At the DFT (r2SCAN) level, InScN2 (P-3m1) (P-3m1 order with 25% unlike pairs) shows an energy relative to the P-3m1 order with 50% unlike pairs of -8.078 meV/atom.